| Compound | Space group | Theory | ΔEf [eV atom⁻¹] |
|---|---|---|---|
| Ca3BN3 | P4/mmm | r2SCAN | -1.27 |
| Ac3BiSe3 | R3c | r2SCAN+rVV10 | -2.06 |
| MgTi2H7 | R-3m | PBE | -0.28 |
| Hf2Ti3S2 | C2/m | r2SCAN | -0.91 |
| ScMoGe | I4/mmm | r2SCAN | -0.57 |
| Y2ScC4S | Imm2 | r2SCAN | -0.83 |
| Ba3Ni2FeO8 | P2_1/m | r2SCAN+U | -1.98 |
| YCrS3 | Pnma | r2SCAN+rVV10 | -1.74 |
| YCuS2 | Pnma | r2SCAN | -1.61 |
| Cs2ZrF6 | Pn-3m | PBE | -3.35 |
| V3B2O8 | C2/m | PBE | -2.25 |
| CsBiTe2 | P6_3/mmc | r2SCAN+rVV10 | -0.74 |
| Fe3Co4As | Im-3m | r2SCAN | -0.14 |
| MoFeGe3 | P-4c2 | r2SCAN | 0.11 |
| PdSnF6 | Fm-3m | HSE06 | -2.13 |
| Ag2BeS2 | Ibam | r2SCANh | -0.50 |